Calculated properties

- O vacancy near the amorphous SiO2/amorphous InGaZnO4 interface, 1.6 Å into the amorphous SiO2 from interface 1, total charge 0, reaction: the O vacancy + H2 → 2 H on its cations: RPBE (remark: one path at one site in one model; the bonds that change differ from those named; may include a change elsewhere in the stack; not checked against measurements) E_TS − E_IS 2.09 eV, activation energy for the reverse reaction, E_a,r 1.71 eV, ΔE = E_final − E_initial 0.38 eV
- a C dangling bond (backed by three Si) near the interface of SiO2 on the polar faces of 4H-SiC, 0.8 Å into the 4H-SiC from interface 2, the C face, (000-1), of 4H-SiC against SiO2, total charge 0, reaction: C• + H2 → C-H + H: r2SCAN (remark: one path at one site in one model; the same calculation in HSE06 missed its lab check) E_TS − E_IS 0.66 eV, activation energy for the reverse reaction, E_a,r 0.43 eV, ΔE = E_final − E_initial 0.23 eV
- O₂Si≡Si• centre near the SiO2/Si(111) interface, 1.4 Å into the amorphous SiO2 from interface 1, total charge 0, reaction: Si• + NH3 → Si-NH2 + H: LC-ωPBE (remark: one path at one site in one model; the released atom ends up bonded, not free; an end point may not be fully relaxed; more than one step, with one saddle converged; not checked against measurements) E_TS − E_IS 0.21 eV
- O vacancy near the amorphous HfO2/amorphous In3GaZn2O8 interface, 0.5 Å into the amorphous In3GaZn2O8 from interface 2, total charge +1, reaction: H in the O vacancy → the vacancy + H on a nearby anion: r2SCAN (remark: one path at one site in one model; may include a change elsewhere in the stack; not checked against measurements) E_TS − E_IS 1.39 eV
- S vacancy near the a-HfO2/monolayer-MoS2 interface, 1.5 Å into the monolayer MoS2 from interface 1, total charge 0, reaction: the S vacancy + H2 → 2 H on its cations: RPBE (remark: one path at one site in one model; not checked against measurements) E_TS − E_IS 0.39 eV, activation energy for the reverse reaction, E_a,r 0.79 eV, ΔE = E_final − E_initial -0.40 eV
- a regular Hf-O bond near the interface of amorphous HfO2 on amorphous InGa3Zn2O8, 1.6 Å into the amorphous HfO2 from interface 2, total charge 0, reaction: Hf-O + H2 → Hf-H + H-O: HISS (remark: one path at one site in one model; not checked against measurements) E_TS − E_IS 0.93 eV, activation energy for the reverse reaction, E_a,r 0.40 eV, ΔE = E_final − E_initial 0.53 eV
- a Si dangling bond (backed by two Ge and one O) near the interface of HfO2/SiO2 on Si0.75Ge0.25(001) strained to Si, 0.4 Å into the Si0.75Ge0.25 from interface 4, the lower (001) face of Si0.75Ge0.25 against SiO2, total charge 0, reaction: Si-H + H2O → Si-OH + H2: RPBE (remark: one path at one site in one model; not checked against measurements) E_TS − E_IS 2.28 eV
- O vacancy near the interface of HfO2/SiO2 on Si(001) (model 2), 0.8 Å into the amorphous SiO2 from interface 1, the upper (001) face of Si against SiO2, total charge 0, reaction: Si-Si + H2O → Si-OH + H-Si: r2SCAN+rVV10 (remark: one path at one site in one model; not checked against measurements) E_TS − E_IS 1.07 eV, activation energy for the reverse reaction, E_a,r 2.77 eV, ΔE = E_final − E_initial -1.70 eV
- a Si dangling bond (backed by two O and one Si) near the interface of SiO2 on Si0.75Ge0.25(110) strained to Si, 1.4 Å into the amorphous SiO2 from interface 1, total charge 0, reaction: Si-H → H in one of that atom's back bonds: RPBE (remark: one path at one site in one model; the bonds that change differ from those named; a lower spin state wasn't relaxed; the same calculation in HSE06 missed its lab check) E_TS − E_IS 2.49 eV, activation energy for the reverse reaction, E_a,r 0.90 eV
- O vacancy near the amorphous Al2O3/amorphous In3GaZn2O8 interface, 0.6 Å into the amorphous In3GaZn2O8 from interface 2, total charge 0, reaction: the O vacancy + H2 → 2 H on its cations: HSE06 (remark: one path at one site in one model; an end point may not be fully relaxed; not checked against measurements) E_TS − E_IS 0.61 eV
- oxygen atom at a regular site near the amorphous HfO2/amorphous InGaZn4O7 interface, 3.1 Å into the amorphous HfO2 from interface 2, total charge +1, reaction: O-H → H on another O, sought towards the channel's middle: HISS (remark: one path at one site in one model; not checked against measurements) E_TS − E_IS 0.46 eV
- an O vacancy near the interface of amorphous Al2O3 on bixbyite In2O3(001), 1.1 Å into the amorphous Al2O3 from interface 2, total charge +1, reaction: H in the O vacancy → the vacancy + H on a nearby anion: r2SCAN (remark: one path at one site in one model; an end point may not be fully relaxed; more than one step, with one saddle converged; not checked against measurements) E_TS − E_IS 1.73 eV
- regular Al-O bond near the interface of Al2O3 on Al0.25Ga0.75N(0001), 1.6 Å into the amorphous Al2O3 from interface 1, the Ga face, (0001), of Al0.25Ga0.75N against Al2O3, total charge 0, reaction: Al-O + H2 → Al-H + H-O: HISS (remark: one path at one site in one model; not checked against measurements) E_TS − E_IS 0.34 eV, activation energy for the reverse reaction, E_a,r 0.07 eV, ΔE = E_final − E_initial 0.27 eV
- oxygen vacancy (V_O) in the vicinity of the Si4O5N2/Si(001) interface, 0.3 Å into the amorphous Si4O5N2 from interface 1, total charge 0, reaction: Si-Si + H2O → Si-OH + H-Si: RPBE (remark: one path at one site in one model; an end point may not be fully relaxed; more than one step, with one saddle converged; the path dips below its start; not checked against measurements) E_TS − E_IS 0.53 eV
- regular B-N bond near the interface of h-BN on monolayer MoS2, 1.8 Å into the h-BN from interface 1, total charge 0, reaction: among the atoms of B-N + H2, a step that breaks H-H and forms B-H and N-H: r2SCAN+rVV10 (remark: one path at one site in one model; a more direct path may be much lower; an end point may not be fully relaxed; may include a change elsewhere in the stack; not checked against measurements) E_TS − E_IS 1.79 eV, activation energy for the reverse reaction, E_a,r 0.53 eV
- Si dangling bond with two Si and one O back bonds near the Si(001)/Al2O3 interface, 0.6 Å into the Si from interface 1, the upper (001) face of Si against Al2O3, total charge 0, reaction: Si• + H2 → Si-H + H: RPBE (remark: one path at one site in one model; the released atom ends up bonded, not free; may include a change elsewhere in the stack; the same calculation in HSE06 missed its lab check) E_TS − E_IS 0.74 eV
- •N≡Ga3 center near the SiO2 interface with polar GaN surfaces, 1.0 Å into the GaN from interface 2, the N face, (000-1), of GaN against SiO2, total charge 0, reaction: N• + H2 → N-H + H: RPBE (remark: one path at one site in one model; the reactants have a lower arrangement; not checked against measurements) E_TS − E_IS 0.28 eV
- regular In-O bond near the a-Al2O3/a-InGaZnO4 interface, 2.0 Å into the amorphous InGaZnO4 from interface 1, total charge 0, reaction: In-O + H2 → In-H + H-O: HSE06 (remark: one path at one site in one model; the bonds that change differ from those named; an end point may not be fully relaxed; not checked against measurements) E_TS − E_IS 0.71 eV, activation energy for the reverse reaction, E_a,r 1.45 eV, ΔE = E_final − E_initial -0.74 eV
- near-interface V_N, SiO2 on the polar faces of Al0.25Ga0.75N, 1.3 Å into the Al0.25Ga0.75N from interface 1, the metal face, (0001), of Al0.25Ga0.75N against SiO2, total charge +2, reaction: H in the N vacancy → the vacancy + H on a nearby anion: r2SCAN (remark: one path at one site in one model; may include a change elsewhere in the stack; not checked against measurements) E_TS − E_IS 1.49 eV, activation energy for the reverse reaction, E_a,r 2.06 eV, ΔE = E_final − E_initial -0.57 eV
- regular Hf-O bond near the a-HfO2/a-SiO2 interface, 2.1 Å into the amorphous HfO2 from interface 1, total charge 0, reaction: Hf-O + HF → Hf-F + H-O: HSE06 (remark: one path at one site in one model; not checked against measurements) E_TS − E_IS 1.17 eV
- oxygen vacancy close to the interface between amorphous Al2O3 and (-201) β-Ga2O3, 1.1 Å into the amorphous Al2O3 from interface 1, total charge +1, reaction: H in the O vacancy → the vacancy + H on a nearby anion: HISS (remark: one path at one site in one model; not checked against measurements) E_TS − E_IS 2.38 eV
- regular O atom near the interface of amorphous Al2O3 on ZnO(11-20), 3.1 Å into the amorphous Al2O3 from interface 1, total charge +1, reaction: O-H → H on another O, sought towards the channel's middle: HISS (remark: one path at one site in one model; not checked against measurements) E_TS − E_IS 1.48 eV, activation energy for the reverse reaction, E_a,r 0.86 eV, ΔE = E_final − E_initial 0.61 eV
- oxygen vacancy (V_O) in the vicinity of the GeO2/Ge(001) interface, 2.1 Å into the amorphous GeO2 from interface 1, total charge 0, reaction: Ge-Ge + H2 → Ge-H + H-Ge: HISS (remark: one path at one site in one model; may include a change elsewhere in the stack; not checked against measurements) E_TS − E_IS 2.85 eV, activation energy for the reverse reaction, E_a,r 2.16 eV, ΔE = E_final − E_initial 0.69 eV
- C dangling bond (backed by three C) near the interface of SiO2 on diamond(111), 0.7 Å into the diamond from interface 1, total charge 0, reaction: C• + H2 → C-H + H: r2SCAN (remark: one path at one site in one model; not checked against measurements) E_TS − E_IS 0.60 eV, activation energy for the reverse reaction, E_a,r 0.46 eV, ΔE = E_final − E_initial 0.14 eV
- regular Al-O bond near the interface of Al2O3 on GaN(0001), 1.6 Å into the amorphous Al2O3 from interface 1, the Ga face, (0001), of GaN against Al2O3, total charge 0, reaction: among the atoms of Al-O + H2, a step that breaks Ga-O, O-Al and H-H and forms Ga-H and O-H: HSE06 (remark: one path at one site in one model; a more direct path may be much lower; not checked against measurements) E_TS − E_IS 0.83 eV, activation energy for the reverse reaction, E_a,r 0.44 eV
- a regular O atom near the interface of amorphous Al2O3 on amorphous InGa3Zn2O8, 5.1 Å into the amorphous Al2O3 from interface 2, total charge +1, reaction: O-H → H on another O, sought towards the channel's middle: HISS (remark: one path at one site in one model; not checked against measurements) E_TS − E_IS 0.53 eV, activation energy for the reverse reaction, E_a,r 1.93 eV, ΔE = E_final − E_initial -1.39 eV
- near-interface Ga dangling bond with three N back-bonds at Si3N4 on both polar faces of Al0.25Ga0.75N, 0.6 Å into the Al0.25Ga0.75N from interface 1, the metal face, (0001), of Al0.25Ga0.75N against Si3N4, total charge 0, reaction: Ga-H + HF → Ga-F + H2: r2SCAN (remark: one path at one site in one model; the bonds that change differ from those named; the start was held apart, and is no minimum; a doubtful saddle; no saddle lies above both ends; not checked against measurements) E_TS − E_IS 0.00 eV
- As dangling bond with mixed Al/Ga/In back bonds (one of each) near the As-terminated In0.5Ga0.5As(001)/Al2O3 interface, 1.1 Å into the In0.5Ga0.5As from interface 1, the upper As-terminated (001) face of In0.5Ga0.5As against Al2O3, total charge 0, reaction: As-H → bare As + H in a nearby bond: HSE06 (remark: one path at one site in one model; the bonds that change differ from those named; not checked against measurements) E_TS − E_IS 1.31 eV, activation energy for the reverse reaction, E_a,r 0.48 eV, ΔE = E_final − E_initial 0.83 eV
- a regular Hf-O bond near the interface of orthorhombic Hf0.5Zr0.5O2(100) on amorphous SiO2, 0.2 Å into the orthorhombic Hf0.5Zr0.5O2 from interface 1, total charge 0, reaction: Hf-O + H2 → Hf-H + H-O: r2SCAN (remark: one path at one site in one model; not checked against measurements) E_TS − E_IS 2.43 eV, activation energy for the reverse reaction, E_a,r 1.93 eV, ΔE = E_final − E_initial 0.50 eV
- As atom with a dangling bond and two back bonds to Ga near the boundary between Al2O3 and As-terminated (001) GaAs, 0.7 Å into the GaAs from interface 1, the upper As-terminated (001) face of GaAs against Al2O3, total charge +1, reaction: As-H + H on an anion → bare As + H2: r2SCAN (remark: one path at one site in one model; the bonds that change differ from those named; not checked against measurements) E_TS − E_IS 0.14 eV, activation energy for the reverse reaction, E_a,r 2.12 eV, ΔE = E_final − E_initial -1.99 eV
- N dangling bond (backed by two Si) near the interface of Si3N4 on the polar faces of GaN, 3.3 Å into the amorphous Si3N4 from interface 2, the N face, (000-1), of GaN against Si3N4, total charge 0, reaction: N-H → bare N + H on a nearby anion: HSE06 (remark: one path at one site in one model; the reactants have a lower arrangement; not checked against measurements) E_TS − E_IS 1.72 eV, ΔE = E_final − E_initial 1.27 eV
- an O vacancy near the interface of amorphous HfO2 on monolayer WSe2, 3.2 Å into the amorphous HfO2 from interface 1, total charge +1, reaction: H in the O vacancy → the vacancy + H on a nearby anion: HSE06+D3(BJ) (remark: one path at one site in one model; not checked against measurements) E_TS − E_IS 2.00 eV, activation energy for the reverse reaction, E_a,r 0.12 eV, ΔE = E_final − E_initial 1.88 eV